C$_{3}$Ta$_{2}$W$_{2}$ (space group No. 12); MACE-MPA-0 (machine-learned potential); polycrystalline shear modulus in the Voigt-Reuss-Hill approximation 126.0 GPa; VRH-averaged elastic modulus E 331.1 GPa; Hill-averaged Poisson ratio 0.314; longitudinal sound velocity v$_{l}$ (polycrystalline) 5.520 km/s; polycrystalline transverse sound velocity 2.874 km/s; Debye temperature derived from elastic moduli 419.3 K
Hg$_{4}$Se$_{2}$Te$_{3}$Zn (space group No. 119); Stillinger-Weber (force field); polycrystalline shear modulus in the Voigt-Reuss-Hill approximation 16.63 GPa; VRH-averaged elastic modulus E 44.67 GPa; elastic constant C$_{11}$ 72.26 GPa; elastic constant C$_{12}$ 31.39 GPa; elastic constant C$_{13}$ 38.69 GPa; elastic constant C$_{33}$ 64.32 GPa